DFT results

[rev-vdW-DF2] CH2OH adsorbate on the Al/Rh-terminated RhAl(110) facet (remark: this method missed its lab check): E_form (ref. CH4(g), H2O(g), H2(g)) = 0.99 eV
[HSE06 (relaxed in HSE06)] F interstitial defect in amorphous InGaZnO4, cooling rate = 270 K/ps, fluoride when the charge is -1, F bridging Zn, In and In at 2.21, 2.21 and 2.28 Å respectively, Fermi level at the CB minimum, chemical potential set by ½F2 (remark: a learned potential made the glass; not checked against measurements; one site in one model): energy of formation for charge state -1 = -3.26 eV
[RPBE//rev-vdW-DF2] SiH3SiH2 adsorbed on Mo(110) precovered with 5.3 Cl per nm², 1.12 nm² cell (remark: the same calculation in rev-vdW-DF2 missed its lab check on clean surfaces; the layer rearranges into a higher form than its reference, and a lower one may exist; an adsorbate has partly split; an adsorbed state may be short-lived): E_f (vs. SiH4(g), H2(g)) = -0.54 eV, adsorption energy penalty vs. the clean surface (positive = weaker binding) = 1.06 eV
[r2SCAN+rVV10//rev-vdW-DF2] TiH adsorbate on the N/Ti-terminated TiN(100) facet (remark: the same calculation in rev-vdW-DF2 missed its lab check): energy of formation from Ti(s) and H2(g) = 1.37 eV
[rev-vdW-DF2] Rh(EtCp) adsorbed on Rh(111) precovered with 4.0 N per nm², 1.01 nm² surface supercell (remark: this method missed its lab check on clean surfaces): formation energy referenced to solid Rh and gas-phase CH4 and H2 = 5.60 eV, adsorption energy penalty vs. the clean surface (positive = weaker binding) = -0.36 eV
[r2SCAN+rVV10//rev-vdW-DF2] CH* on I-precovered Ir(111), 5.8 I nm⁻², 1.03 nm² surface supercell (remark: the same calculation in rev-vdW-DF2 missed its lab check on clean surfaces): E_f (vs. CH4(g), H2(g)) = 0.98 eV, adsorption energy penalty vs. the clean surface (positive = weaker binding) = 0.57 eV
[DD-PBE0] an interstitial O2 molecule in amorphous In-Ga-Zn oxide (In:Ga:Zn = 10:1:1), at a site beside a void where it rests at charge 0 as a triplet O2 molecule, with O bonded to Zn at 2.32 Å, and O bonded to no metal, Fermi level at the conduction band minimum, against O2 gas (remark: a learned potential made the glass; not checked against measurements, and a related check on crystals missed; without dispersion; one site in one model): energy of formation for charge state 0 = 0.61 eV, energy of formation for charge state -1 = -0.01 eV, energy of formation for charge state -2 = -0.25 eV
[RPBE//rev-vdW-DF2] ScCp2 adsorbed on Al/Sc-terminated Al3Sc(111) (remark: the same calculation in rev-vdW-DF2 missed its lab check): formation energy referenced to solid Sc and gas-phase CH4 and H2 = 10.76 eV
[rev-vdW-DF2] CH3C(CH)O adsorbed on Si-terminated MnP-type RhSi(011) (axes b < a < c) (remark: this method missed its lab check): E_form (ref. CH4(g), H2O(g), H2(g)) = 2.00 eV
[rev-vdW-DF2] CCHC(C)CHCCHC/Ru(10-11) (remark: this method missed its lab check): E_f (vs. CH4(g), H2(g)) = 6.81 eV
[optB88-vdW//rev-vdW-DF2] Al(N(CH3)2)Cp adsorbed on Al-terminated Al3Ta(110) (remark: the same calculation in rev-vdW-DF2 missed its lab check): E_form using solid Al and CH4, NH3 and H2 gases as references = 5.31 eV
[HSE] interstitial H near the interface of amorphous Al2O3 on amorphous InGa3Zn2O8, 6.4 Å into the amorphous InGa3Zn2O8 from interface 1, bonded to 1 O at charge +1, bonded to 2 Zn at charge -1, Fermi level at the VBM of amorphous InGa3Zn2O8, against H2 molecules (remark: one site in one model; not checked against measurements): formation energy for a defect charge of +1 = -3.36 eV, formation energy for a defect charge of -1 = 3.65 eV
[r2SCAN+rVV10//rev-vdW-DF2] Ta(CH2)(CH3) adsorbed on Si-terminated TaSi2(10-12) (remark: the same calculation in rev-vdW-DF2 missed its lab check): formation energy referenced to solid Ta and gas-phase CH4 and H2 = 0.76 eV
[r²SCAN] N on O's site in amorphous Ga-Zn oxide (Ga:Zn = 1:5), at an O site originally bonded to Ga at 1.81 Å, Zn at 1.86 Å, Zn at 1.92 Å, Fermi level at the conduction band minimum, against ½N2 and ½O2 (remark: a learned potential made the glass; not checked against measurements, and a related check on crystals missed; one site in one model): energy of formation for charge state -1 = 4.16 eV
[rev-vdW-DF2] AlFI3 adsorbate on the Al/Ir-terminated IrAl(110) facet (remark: this method missed its lab check; a bond is so stretched that an adsorbate may be little more than its pieces; some starts fell apart, so it may be short-lived): E_form using solid Al and HF, HI and H2 gases as references = -7.52 eV
[r²SCAN] H_i point defect near the interface of a-HfO2 on a-In3GaZn2O8, 0.6 Å into the amorphous HfO2 from interface 1, bonded to 1 O in charge +1 and to 2 Hf + 1 Zn in charge -1, E_F at the VBM of amorphous In3GaZn2O8, vs. H2 molecules (remark: one site in one model; not checked against measurements): formation energy for a defect charge of +1 = -1.60 eV, formation energy for a defect charge of 0 = 2.25 eV, formation energy for a defect charge of -1 = 2.84 eV